When the aqueous [Hg(SO4)(H2O)5] complex (octahedral, singlet, ligand bound by 1 sulfuryl O; ligand, in any protonation state: sulfate) is calculated with ωB97M-V/SMD//B3LYP-D4 with no outer waters, the Wiberg bond order from Hg to the ligand's sulfuryl O is 0.18, the lowest Wiberg index between mercury and an aqua ligand is 0.10 and the maximum Hg–OH₂ Wiberg bond index is 0.13.